Simulation summary

MoReSn2Se8 (molybdenum rhenium tin selenide) [P3m1] (using the MoReSn2S8 cell parameters) was studied in rev-vdW-DF2, where its density of states N(E) averaged over approximately EF ± 0.4 eV equals 0.502 states/eV per atom.

Within optB88-vdW, CdMgTe2 [P3m1] is found to have a calculated minimum direct band gap of 0.903 eV.

Within PBE, BaSrAl8 [Cmmm] (-0.8% uniaxial strain along [100]) is found to have a frequency of the lowest Γ-point optical mode (negative values denote imaginary frequencies) of 69.55 1/cm.

Gd3Au6Sn3Si2 [Pmmn] was studied in PBE+U, where its formation enthalpy equals -0.53 eV per atom.

ordered In0.5Ga0.5P0.5As0.5 [Pmm2] was studied in PET-OMat-S (machine-learned potential), where its Debye temperature derived from elastic moduli equals 298.7 K.

Within SevenNet-0 (machine-learned potential), tungsten trisulfide [Pm-3m] is found to have a ΔE relative to P6/mmm of 90.16 meV per atom.

intermetallic NiCuAl2 [P4/mmm] was studied in LDA, where its volume equals 11.8 Å³ per atom.

ordered Ba0.5Ca0.5RuO3 [I-42m] (using the SrCaRu2O6 cell parameters) was studied in SCAN, where its density of states N(E) averaged over approximately EF ± 0.2 eV equals 0.756 states/eV per atom.